Compound  Symmetry  System  Theory  Calculated E$_g$ [eV]  lab value
wurtzite lithium chloride  -  uniaxial strain ∥ [0001]: +1.6%, transverse dimensions constant  DFT-PBEsol  5.73  unstrained LiCl (Fm-3m): band gap 9.5 eV (approximate, exciton absorption not clearly separated, optical absorption)
tantalum vanadium carbide (Ta$_4$VC$_5$)  R-3m  (0001)-plane biaxial strain: +2%  DFT-PBE  0.00  -
rock-salt ZnO  Fm-3m  -  DFT-r2SCAN  1.54  ZnO (hexagonal, P63mc): band gap 3.3 eV
cadmium(II) bromide  -  two-dimensional (2D) nanosheet, in the unit cell of CdCl$_2$  revPBE+D3(BJ)  3.40  -